First-principles data

## Rb3Y3NpO8 (No. 166)
r²SCAN results
CBM effective mass: 14.00 m0

## SrZn(SeO3)2 (No. 14)
r²SCAN results
CBM effective mass: 7.70 m0

## Er2CI2 (No. 164)
r2SCAN+rVV10 results
CBM effective mass: 0.48 m0

## titanium oxyfluoride (No. 123)
r²SCAN results
CBM effective mass: 1.60 m0